Calculated properties

| Formula | Symmetry | Case | Functional | Remark | Result |
|---|---|---|---|---|---|
| AlN(10-10), with one OH on each top Al and one H on each top N | - | band of the O-H stretch of weakly hydrogen-bonded OH bonded to Al (one mode per cell) at the reacting site after the step O-H* + MoO2Cl2 → O-MoO2Cl* + HCl, 0.9 nm² cell | rev-vdW-DF2 | the product may have lower forms | harmonic wavenumber 3646 cm-1 |
| the transition state of the gas-phase protolysis Co(EtCp)2 + HCOOH → Co(EtCp)(HCOO) + EtCpH | - | quartet path; EtCpH: 1-ethylcyclopentadiene | ωB97X-D3(BJ) | - | Co-C distance (breaking bond) 2.25 Å; Co-C Mayer bond order (breaking bond) 0.80; H-O distance (breaking bond) 1.26 Å; H-O Mayer bond order (breaking bond) 0.43; Co-O distance (forming bond) 2.02 Å; Co-O Mayer bond order (forming bond) 0.38 |
| gaseous [GaBr3]2 | - | name: gallium tribromide dimer | G0W0@ωB97X-D3(BJ)//ωB97X-D3(BJ) | - | binding energy of occupied level 1 (counted from the highest, with levels of like energy grouped) 10.9 eV |
| bare rutile TiO2(110) | - | ordered monolayer of the thiol C6H6S (R-SH → RS* + H*, R = phenyl, H* on a surface anion), 3.49 molecules/nm², 2 per cell | rev-vdW-DF2 | this kind of calculation missed its lab check; sensitive to the slab's thickness; such tilts were far too large; protons moved, so the layer isn't quite the equation's product | mean tilt of the tails from the surface normal 48.5 degrees |
| Ge(111) surface with each top-layer Ge bonded to one Cl, after 14.4 O/nm² are adsorbed | - | reaction 1/2 O2(g) → O(surface), 1.25 nm^2 surface supercell | r2SCAN+rVV10 | this method missed its lab check on metals; a rebuilt layer, which a real surface needn't reach | mean reaction energy (from zero up to this coverage) -2.43 eV; mean reaction energy (from 7.2 per nm² up to this coverage) -2.59 eV |
| Ta | Im-3m | point defect P_i, lowest-energy site, P coordinated by 6 Ta, relative to gas-phase P2 | RPBE on rescaled r2SCAN geometries | not checked against measurements | solution energy (without zero-point energy) -0.35 eV; solution energy (with zero-point energy from r2SCAN) -0.30 eV |
| Langmuir–Hinshelwood step MoO2F2* + Si* → MoO2F* + SiF* on the (110) surface of Mo precovered with 10.7 Si per nm² | - | cell cross-section 1.12 nm^2 | harmonic transition-state theory on RPBE//rev-vdW-DF2 | the surface itself rearranges; an adsorbed state may be short-lived; may be too fast, as any rise to the separated fragments isn't counted | log10 of the forward rate constant in s⁻¹ (200 °C, per site at unit coverages) 6.5; log10 of the forward rate constant in s⁻¹ (300 °C, per site at unit coverages) 7.5; log10 of the forward rate constant in s⁻¹ (400 °C, per site at unit coverages) 8.2 |
| monoclinic ZrO2 | P21/c | Sr_Zr-Cl_O pair, ground-state configuration in each charge state | hybrid DFT (HSE06) | not checked against measurements | relaxation volume (charge -2, Fermi level at the valence band top) 17.9 Å³; relaxation volume (charge -2, Fermi level at the conduction band bottom) 19.0 Å³ |
| surface reaction CC(O)CCO_ads → CC(C)O_ads + CO_ads over Ir(100) | - | - | rev-vdW-DF2 | not checked against measurements | reaction energy (each species adsorbed separately) -0.70 eV |
| H_i defect in amorphous In-Ge oxide, cation ratio In:Ge = 5:1 | - | independent structural model 1 with 155 atoms | DFT (r2SCAN) | a learned potential made the glass; not checked against measurements; the RPA puts such levels lower in energy; the trap may ionise in a larger cell | transition level below conduction band (+1/-1, between each charge's most stable site) -0.89 eV |
| F_i at the Σ3 (111)[1-10] symmetric tilt GB of fluorite-structured NiSi2 | - | 1 solute atom per 0.88 nm² | DFT (r2SCAN) | not checked against measurements | segregation energy from an interstitial site in bulk NiSi2 (negative if bound) (most stable site) -1.64 eV |
| m-HfO2 | - | Ta_Hf-Sr_Hf pair, ground-state configuration in each charge state | DD-r2SCAN | the supercell may bias an open shell's anisotropy; not checked against measurements | slope of the formation energy with tensile biaxial strain in the (001) plane (charge -2, Fermi level at the valence band top) -289 meV/%; slope of the formation energy with tensile strain under uniaxial stress along [100] (charge -2, Fermi level at the valence band top) -164 meV/% |
| V_As near the Al2O3/GaAs(001) interface (Ga-terminated GaAs) | - | 1.7 Å deep in GaAs, measured from interface 1 (upper cation-terminated (001) face of GaAs against Al2O3), 4 Ga neighbours | DFT (r2SCAN) | one site in one model; one charge is only metastable; the defect moves or rebonds away from this site; includes a wider rearrangement of the stack; not converged with the cell's size; the same calculation in HSE06 missed its lab check | transition level above valence band of GaAs (+3/+2) -0.79 eV; transition level above valence band of GaAs (-1/-2) 1.05 eV |
| (110) CuCl | - | ligand transfer Cl* + Sn(acac)2 → acac* + SnCl(acac), which hands acac to a top Cu atom (originally bonded to 3 Cl), 1.60 nm^2 surface supercell | HSE06-D3(BJ)//r2SCAN+rVV10 | not checked against measurements; the product has a lower form; the whole slab distorted, so it may not be the real surface | reaction energy (from the separated reactants to the separated products) 1.16 eV; desorption energy of the gaseous product 1.52 eV |
| clean θ-TaN(0001) slab terminated in Ta | - | ordered monolayer of the carboxylic acid C13H26O2 (R-COOH → RCOO* + ½ H2, R = dodecyl), 5.38 molecules/nm², 2 per cell | rev-vdW-DF2 | this kind of calculation missed its lab check; such tilts were far too large; a carboxylate has bent over, and binds through its carbon too | mean tilt of the tails from the surface normal 28.5 degrees |
| Co(0001) with 1.2 F/nm² on the terrace | - | etch step *CoF + *F → CoF2(g) (the Co is an adatom, and takes F from the terrace), 0.84 nm^2 surface supercell | r2SCAN+rVV10 | not checked against measurements; the open-shell product is less sure | overall barrier (largest rise from any state to a later one, desorption included) 2.98 eV |
| amorphous phase of Si2N2O | - | reaction Si-O + CH3OH → Si-OCH3 + H-O of one molecule with one Si-O bond, at one 1.63 Å bond picked for a low transition state and for a low product, with the attacked Si bonded to 3 O and 1 N, and the leaving O to 2 Si at an angle of 120° to the bond, with the molecule beside it, before it reacts | r2SCAN+rVV10 | a learned potential made the glass | Bader charge of the attacked Si 3.22 e; Bader charge of the leaving O -1.63 e; Bader charge of the molecule's O -1.33 e; Bader charge of the transferred H 0.68 e |
| C | Fd-3m | point defect Pd_C, charge -2, spin 1, about C3v symmetry, nucleus: C with 4 C at 1.54 to 1.57 Å, 2.91 Å from the atom with the most spin, mean of 6 alike | PBEsol on HSE06 geometries | - | isotropic ¹³C hyperfine coupling a 5.90 MHz; axial ¹³C hyperfine coupling b (A∥ = a + 2b) 0.56 MHz; net spin on the atom (in its Voronoi cell) 0.012 electrons |
| Hf substituting for Si near the interface of orthorhombic-phase Hf0.5Zr0.5O2(100) on amorphous SiO2 | - | site in the amorphous SiO2 film, 1.0 Å off interface 2, CN = 5 (O) | hybrid DFT (HSE06) | one site in one model; involves a charge at which the stack's own anions bond to each other; this method missed its lab check | effective correlation energy U (charge +1) -0.85 eV |
| post-reaction complex for the gas-phase ligand metathesis TiHCl3 + AlH3 → TiH2Cl2 + AlH2Cl | - | spin multiplicity 1 | PW6B95-D3(BJ)//ωB97X-D3(BJ) | not checked against measurements | enthalpy at 298 K relative to the separated reactants -115.6 kJ/mol |
| amorphous ternary oxide containing gallium and zinc in a mole ratio of 2 to 1 | - | O atom (neighbours Ga at 1.93 Å (which has 4 O), Ga at 2.01 Å (4 O), Zn at 2.10 Å (4 O), Zn at 2.12 Å (4 O); 2.54 Å from the defect) at an O vacancy (charge +2; the missing O was bonded to 2 Ga and 1 Zn; nearest metals Ga at 2.0 Å, Ga at 2.4 Å, Zn at 2.9 Å, Ga at 3.0 Å and Zn at 3.7 Å) | DFT (r2SCAN) | not checked against measurements; a learned potential made the glass; includes a lasting rearrangement of the glass; without the cell's charged background, about 0.2 eV higher per unit of positive charge; with the core hole its sign may differ | initial-state O 1s binding-energy shift (relative to its element's mean in the defect-free film) 1.41 eV; initial-state O 1s binding-energy shift (relative to the same atom without the defect) 0.91 eV |
| zincblende InP | - | interstitial Ca diffusion, path: the lowest for long-range travel, charge +2 | DFT (PBEsol) | a rival form or path lies close; the same calculation in r2SCAN missed its lab check | migration volume (positive if pressure raises the barrier) 3.0 Å³; slope of the migration barrier with tensile biaxial strain in the (001) plane -11 meV/%; slope of the migration barrier with tensile strain under uniaxial stress along [110] (minimum over orientations) -40 meV/%; slope of the migration barrier with tensile strain under uniaxial stress along [110] (maximum over orientations) 29 meV/% |
| cubic InAl<sub>3</sub>As<sub>4</sub> | P-43m | bismuth at the aluminum position, chemically ordered alloy | DD-RSH-CAM | - | highest stable charge 2 e; lowest stable charge 0.00 e |
| surface step SiH3CH3* → CH3* + SiH3* on Si-terminated tetragonal MoSi2(112) with a preadsorbed O coverage of 12.1 nm⁻² | - | cell cross-section 1.24 nm^2 | RPBE//rev-vdW-DF2 | the layer has a lower arrangement that the search missed; the surface itself rearranges; may include a further rebuilding of the surface; only an estimate, as no saddle converged; it binds differently on the clean surface | energy of the transition state less that on the clean surface, both relative to the gas 0.11 eV |
| amorphous indium gallium zinc oxide with an atomic ratio of In:Ga:Zn = 5:1:6 | - | O atom (bonded to 2 In and 1 Ga; 2.94 Å from the defect) at an O vacancy (charge +2; the missing O was bonded to 3 In; nearest metals In at 2.1 Å, In at 2.3 Å, In at 2.4 Å, In at 3.0 Å and In at 3.2 Å) | DFT (r2SCAN) | not checked against measurements; a learned potential made the glass; without the cell's charged background, about 0.2 eV higher per unit of positive charge; with the core hole its sign may differ | initial-state O 1s binding-energy shift (relative to its element's mean in the defect-free film) 0.36 eV; initial-state O 1s binding-energy shift (relative to the same atom without the defect) 0.27 eV |
| GaAs(110) (clean surface) | - | C atom (bonded to 3 H and N; one of 6 alike) of intact adsorbed SiH(NMe2)3, surface coverage 0.74 nm⁻² | r2SCAN ΔSCF on r2SCAN+rVV10 geometries | its lab check passed, but had no case like this | core-level C 1s binding energy (from the vacuum level of the adsorbate-free surface, calibrated to one measured line) 291.19 eV |
| the reaction HI* → H* + I* on Rh(111) precovered with 1.9 (MeCp) per nm² | - | 1.57 nm² cell | harmonic transition-state theory on optB88-vdW//rev-vdW-DF2 | the same calculation in rev-vdW-DF2 missed its lab check on clean surfaces' barriers; any barrier to entering the layer is left out; the saddle is mainly another motion than the bond's breaking | log10 of the reaction probability per collision from the gas (300 °C, if the layer doesn't block it) 0.0 |
| reaction HfCpCl3* → HfCl3* + (Cp)* on Si-terminated HfSi(210) (axes b < c < a) | - | - | harmonic transition-state theory on optB88-vdW//rev-vdW-DF2 | the same calculation in rev-vdW-DF2 missed its lab check on barriers; DFT didn't follow the whole path | log10 of the forward rate constant in s⁻¹ (200 °C) 6.4; log10 of the forward rate constant in s⁻¹ (300 °C) 7.6; log10 of the forward rate constant in s⁻¹ (400 °C) 8.5; log10 of the backward rate constant in s⁻¹ (300 °C, per site at unit coverages) 6.0; log10 of the reaction probability per collision from the gas (300 °C) 0.0 |
| B1 PbS | - | point defect Al_i | hybrid DFT (HSE06) | a further charge may be stable; a lower state may be missing; this method missed its lab check | highest stable charge 3 e; lowest stable charge 0.00 e |
| quartz (SiO2) | P3221 | Na_i-Ga_Si pair, charge 0, atom: Ga with 4 O at 1.78 to 1.85 Å, part of the defect | DFT (r2SCAN) | - | Bader charge of Ga (ground state) 2.00 e |
| amorphous indium gallium zinc oxide with an atomic ratio of In:Ga:Zn = 3:1:1 | - | Zn atom (bonded to 4 O at 1.88 to 2.11 Å), pristine structure from quench run 8 | LAK on r2SCAN geometries | such values missed their lab check; a learned potential made the glass | quadrupole coupling C_Q of ⁶⁷Zn 29.6 MHz |
| Cl elimination from adsorbed TaCl5 to adsorbed TaCl4 on Al-terminated Al3Ta(110) already carrying 7.2 Cl/nm² | - | cell cross-section 1.4 nm^2 | harmonic transition-state theory on r2SCAN+rVV10//rev-vdW-DF2 | the same calculation in rev-vdW-DF2 missed its lab check on clean surfaces' barriers; the surface itself rearranges; the layer rearranges into a lower form than its reference; the barrier may be far too high, as the path may not begin at the reactant's lowest pose; counts from the reactant's rearranged layer; may include a further rebuilding of the surface; DFT didn't follow the whole path; may be too fast, as any rise to the separated fragments isn't counted | log10 of the forward rate constant in s⁻¹ (200 °C) -1.7; log10 of the forward rate constant in s⁻¹ (300 °C) 0.7; log10 of the forward rate constant in s⁻¹ (400 °C) 2.4 |